Calculated properties

r²SCAN predicts that the sulfur interstitial in B6BaNi12 (space group R-3m) has a change in cell volume induced by one extra sulfur atom of 18.2 Å³ and a change in total magnetization of the cell upon insertion of one S atom of 0.00 μB.

r²SCAN+U predicts that the (311) surface plane of nickel orthosilicate spinel has a surface energy σ of 1.96 J/m^2.

r²SCAN+rVV10 predicts that AgAlHg2Se4 (space group I-42m) has a theoretical density of 6.66 g/cc, an energy relative to competing phases of 17 meV atom⁻¹ and a cohesive energy per atom of 2.87 eV/atom.

r²SCAN predicts that Ti3Te4 (space group C2/m) has a weighted surface energy γ̄ (Wulff shape) of 0.392 J/m^2, a proportion of the equilibrium particle surface occupied by the dominant facet type of 50 %, an equilibrium morphology flatness of 1.89, an elongation of the Wulff shape of 1.07 and an E_form (5 nm NP) of -0.775 eV/atom.